Calculated properties

Compound & Symmetry & Case & Functional & Result \\
\hline
GaAsO$_{4}$(110) surface & C222$_{1}$ & 15.0 Å thick & optPBE-vdW & calculated smallest direct gap 3.406 eV \\
LuBiO$_{4}$ & C2/c & - & HSEsol+SOC & calculated smallest direct gap 2.317 eV; hole mass (harmonic mean over directions) 3.499 m_e \\
MgCdZnS$_{3}$(010) surface & Imm2 & 7.9 Å thick & HSE06 hybrid DFT & calculated smallest direct gap 3.290 eV \\
BeSnSb$_{2}$ & - & (110)-cut slab, ~11 Å thick, indexed on the ordered crystal's axes, outermost Sb replaced by P & HSE06 hybrid DFT & calculated smallest direct gap 0.681 eV \\